crystal, symmetry, system, method, remark, a_iso(¹¹⁹Sn) [MHz], anisotropic part (A∥ − a)/2 of the ¹¹⁹Sn hyperfine interaction [MHz]
rutile stannic oxide, "P4₂/mnm, No. 136", "Cd_Sn, charge 0, spin 1, about D2h symmetry, nucleus: Sn with 6 O at 2.05 to 2.07 Å, 2.05 Å from the atom with the most spin, mean of 8 alike", r2SCAN on HSE06 geometries, the isotropic part lacks core polarization, 73.9, -1.21